DFT results

formula & symmetry & system & method & remark & result & lab value \\
\hline
HfTi7N8 & C2/m & Mo substituting for Ti (site 4 of 4), 1 in 21 & PBEsol & - & density of states within about 0.4 eV of the Fermi level 0.408 states/eV per atom & - \\
GeSb2Te4 (GST-124) & Pbam, #55 & - & HSE06 & doubtful: it includes the strain energy of another functional's geometry & energy of formation 0.0 eV per atom & GeSb2Te4 (layered tetradymite-like, R-3m): formation enthalpy -79.14 kJ/mol (298 K, silver-saturated, extrapolated from 455-505 K, EMF of galvanic cells) \\
MnMoV6 & P4/mmm, #123 & - & r2SCAN & - & lattice constant a 4.186 Å; lattice constant c 5.967 Å; density 7.251 g/cm³; mean distance to the nearest neighbour 2.555 Å; mean distance from Mo to its 8 nearest neighbours 2.602 Å & - \\
IrMoO6Ru & P3m1, #156 & (11-20) slab, film thickness 6.9 Å & r2SCAN & doubtful & net moment 0.1 μB per atom & - \\
Sc6SnSe5 & C2/m & Al substituting for Sc (site 1 of 2), 1 in 24 & r2SCAN & - & density of states within about 0.4 eV of the Fermi level 0.503 states/eV per atom & - \\
Ga2PSb & Pmn2_1, #31 & - & PET-OMAD-S (machine-learned potential) & - & elastic Debye temperature 296.4 K & - \\
HfO8Si2Ti & Pm, #6 & - & PBEsol & - & lattice constant a 4.410 Å; lattice constant b 2.891 Å; lattice constant c 9.018 Å & - \\
AlNbPd2 & P4/mmm, #123 & Ge_Al, sublattice concentration 1/8 & r2SCAN & - & substitution energy 1.5 eV & - \\
Ge2HfNi3 & P6_3/mmc, #194 & (10-10) slab, film thickness 3.5 Å & r2SCAN+rVV10 & - & density of states within about 0.2 eV of the Fermi level 0.921 states/eV per atom & - \\
AgPdZr & P6_3/mmc, #194 & - & HSE06 & - & density of states within about 0.4 eV of the Fermi level 0.587 states/eV per atom & - \\
CN4Ta5 & P-6m2, #187 & - & PBEsol & - & elastic constant C33 848.9 GPa; elastic constant C44 223.2 GPa; Poisson's ratio (Hill average) 0.222 & - \\
C6Hf2NbTa5 & R3m, #160 & dopants far apart & r2SCAN & - & lattice constant a 6.326 Å; lattice constant c 30.79 Å; shortest distance between the two Nb atoms 4.995 Å & - \\
CdHg4Te5 & Imm2, #44 & (100) slab, film thickness 9.2 Å & r2SCAN & - & mean distance to the nearest neighbour 2.773 Å; distance between the film's outermost nuclei 7.551 Å; shortest distance between two atoms 2.761 Å & - \\
AlCu5Ni6 & Immm, #71 & (001) slab, film thickness 5.3 Å & PBEsol & - & density of states within about 0.2 eV of the Fermi level 1.175 states/eV per atom & - \\
Bi3S6Sc & P2_1/m, #11 & V_Bi^{0} (site 1 of 3), 40-site supercell, all Δμ = 0 relative to the elemental phases & rev-vdW-DF2 & doubtful: it includes the strain energy of another functional's geometry & defect formation energy 2.5 eV & - \\
In2GaAs2Sb & P-3m1 & (10-10) surface, 10.2 Å film & v2-sregTM & doubtful & density of states within about 0.2 eV of the Fermi level 0.331 states/eV per atom & - \\
O8Pd3PtRh4 & R-3m, #166 & - & MACE-MPA-0 (machine-learned potential) & - & elastic Debye temperature 309.4 K & - \\
BrClFrI & R3m, #160 & Cl_i^{0}, cell size N_atoms = 32 & PBEsol & doubtful & theoretical widest gap near the Fermi level 0.837 eV & - \\
GeMn3 & Pm-3m, #221 & (311) slab, film thickness 6.5 Å & PBEsol & doubtful & surface energy 2.3 J/m² & - \\
Al2C2Cr3W & P3m1, #156 & (11-20) slab, film thickness 5.7 Å & PET-OMat-S (machine-learned potential) & - & surface energy 2.5 J/m² & - \\
YRu4P12 & Im-3 & S substituting for P, 1 in 24 & HSE06 & - & density of states within about 0.4 eV of the Fermi level 0.113 states/eV per atom & - \\
In5Ga3Te4Se4 & Cm & sheet, 2 layers & rVV10 & - & cleavage energy 0.4 J/m² & - \\
Ti10SiGe & C2/m & - & PET-OMAD-S (machine-learned potential) & - & volume 16 Å³ per atom & - \\
C2Hf4InZn & P-6m2, #187 & Cd_In, sublattice concentration 1/4 & r2SCAN & - & density of states within about 0.4 eV of the Fermi level 0.465 states/eV per atom & - \\